Simulation summary

Crystal, Space group, Functional, Bulk elastic modulus [GPa], experimental value
HfV3O8, P2/m, CHGNet 0.3.0 (machine-learned potential), 196, -
Lu2TaNbO8, P2, MACE-MPA-0+D3(BJ) (machine-learned potential), 153, -
PbGe2C3, P3m1, PET-OMat-S (machine-learned potential), 131, -
Be3ZnS2Te2, R3m, PBE, 65, -
SnGe2SiO8, C2/m, rigid-ion Morse (force field), 267, -
Al, Fm-3m, rev-vdW-DF2, 73, bulk modulus 72.2 GPa (300 K)
Ga2SeS, P-6m2, PBE+D3(BJ), 34, -
MnCu2In, Fm-3m, r²SCAN, 112, -
Ni, Fm-3m, LDA, 253, bulk modulus 177.3 GPa (fcc)
MgTe3, P-421m, PET-OMat-S (machine-learned potential), 17, -
Cs2Ge2Cl3Br3, Cm, LDA, 24, -
Al2AsSb, P-4m2, PBE, 57, -
bcc Cr, -, MACE-MPA-0 (machine-learned potential), 202, bulk modulus 160 GPa (298 K)
wurtzite AlSb, P63mc, PW91, 50, "AlSb (zincblende, F-43m): bulk modulus 59 GPa"
LiTaO3, Cmcm, SevenNet-l3i5 (machine-learned potential), 64, "LiTaO3 (trigonal, R3c): bulk modulus 126.36 GPa (298 K, adiabatic, Hill average of single-crystal elastic constants)"
FeMg3S8, R-3, MACE-MPA-0 (machine-learned potential), 70, -